First-principles data

Formula  Symmetry  System  Functional  Remark  Net spin moment of the cell [μB]  Largest spin moment on one atom [μB]
MoSSe  P-1  In at the Mo position (InMo) (site 1 of 2), on 1 of 8 sublattice sites  vdW-DF-cx  doubtful  0.461  0.125
MgNiO₂  R-3m  neutral O vacancy (VO), simulation box of 28 atoms  GGA-PBEsol  -  12  1.519
GaVC2  R3m  W substituting for V, 1 in 7  GGA-PBE  doubtful  0.000  0.000
hydrophilite (CaCl₂)  -  Se at the Cl position (SeCl), on 1 of 16 sublattice sites  PBE+D3(BJ)  -  1  0.885
beta-Si₃N₄  P6₃/m  neutral N vacancy (VN) (site 2 of 2), simulation box of 28 atoms  GGA-PBEsol  doubtful  0.294  0.073
LuAl₃O₆  R3  neutral Al vacancy (VAl) (site 2 of 3), simulation box of 40 atoms  GGA-PBE  -  3.001  0.310
AlBN₂  Cm  S at the N position (SN) (site 5 of 6), on 1 of 18 sublattice sites  rev-vdW-DF2  doubtful  0.404  0.037
InGa₂AlO₆  R3  Pb at the In position (PbIn), on 1 of 4 sublattice sites  GGA-PBEsol  -  0.924  0.230
Ge₃Si₃N₈  R3  neutral Si vacancy (VSi), simulation box of 28 atoms  mBJ  -  4  0.587
aluminate sodalite Ca₄Al₆O₁₂S  -  neutral Al vacancy (VAl), simulation box of 46 atoms  PBEsol+D3  -  3  0.560
Mo₄S₃Se₄Te  P3m1  neutral antisite Mo on the S sublattice (MoS) (site 1 of 3), simulation box of 36 atoms  rev-vdW-DF2  -  1.988  1.315
CdMnTe₂  Cmmm  I at the Te position (ITe) (next to 4 Cd and 2 Mn), on 1 of 16 sublattice sites  LDA  doubtful  0.002  4.589